We ran PBE+D3(BJ) on InGaS2 (P-6m2) (on the lattice of InGaSe2) and found that its elastic constant C33 is 7.18 GPa, its elastic constant C44 is 5.62 GPa and its Poisson's ratio (Hill average) is 0.131.
When ordered In0.5Ga0.25Al0.25N (Pm) (under biaxial strain of +3% in the (010) plane) is calculated with DFT-PBE, the lattice constant a is 5.633 Å, the lattice constant b is 3.290 Å, the lattice constant c is 6.041 Å, the density is 5.671 g/cm³, the mean distance to the nearest neighbour is 2.019 Å and the shortest distance from N to its first shell of neighbours is 1.937 Å.
When Sc2GaAl2Sb5 (P1) (Cm order with 42% unlike pairs) is calculated with DFT (LDA) (remark: doubtful: it includes the strain energy of another functional's geometry), the energy relative to the Imm2 order is 2.217 meV/atom.
We ran PBE0 on wurtzite SiGe (P63mc) (+2.4% uniaxial strain along [11-20]) (remark: doubtful: the step to a band edge, which was taken from another method's bands, may not hold here) and found that its calculated band gap is 1.27 eV. In experiments on Si0.5Ge0.5 (alloy, amorphous), the optical gap is 1.43 eV (film, hydrogenated a-Si,Ge:H, about 50 at.% Ge, magnetron sputtered, Tauc plot).
We ran PET-MAD-S 1.6 (machine-learned potential) on cuprite (cuprous oxide) (under biaxial strain of +0.8% in the (110) plane) and found that its energy relative to the unstrained cell is 0.230 meV/atom and its mean in-plane stress, positive in tension is 0.382 GPa.
When NbSSe (R3m) (-0.8% biaxial strain in the (0001) plane) is calculated with PBE+D3(BJ), the volume is 19.4 Å³ per atom.
When NiCoMn2 (Pmmm) is calculated with PET-OMat-S (machine-learned potential), the bulk modulus is 173 GPa.
When ordered Ge0.375Si0.625 (P3m1) (under biaxial strain of -3% in the (0001) plane) is calculated with DFT (LDA) (remark: doubtful: the gap is so narrow that the bands may be crossed or inverted), the calculated smallest direct gap is 0.992 eV.
When TiWN2 (P-6m2) (at 4 GPa) is calculated with DFT-r2SCAN, the density of states within about 0.2 eV of the Fermi level is 0.402 states/eV per atom and the mean Fermi velocity is 2.292 10⁵ m/s.
When VTaK2O6 (P4/mmm) is calculated with PET-MAD-S 1.6 (machine-learned potential), the bulk modulus is 187 GPa.
When ordered In0.5Al0.5MnSn (P4mm) (spin-unpolarized) is calculated with DFT-PBE, the volume is 18.7 Å³ per atom.
We ran mBJ on AlGaIn2S5O (Cm) (-3.6% axial strain along [010] at fixed cross-section) and found that its calculated band gap is 1.56 eV.